First-principles data

Task: estimate the r²SCAN result for Sc$_5$Rh$_6$Al (space group No. 71) (remark: metallic, and in good metals electrons carry most of the heat).
Answer: Pugh's ratio B/G 2.26, longitudinal wave speed c$_L$ 5.78 km s⁻¹, shear wave velocity 3.05 km s⁻¹, average speed of sound 3.41 km s⁻¹, Θ$_D$ 403 K and theoretical minimum κ$_L$ 1.0 W/(m K)

Q: What does r²SCAN give for BaGa$_4$Sb$_2$O$_{12}$ (space group No. 87)?
A: The Pugh's ratio B/G is 4.12, the longitudinal wave speed c$_L$ is 5.70 km s⁻¹, the shear wave velocity is 2.44 km s⁻¹, the average speed of sound is 2.76 km s⁻¹, the Θ$_D$ is 358 K and the theoretical minimum κ$_L$ is 1.1 W/(m K).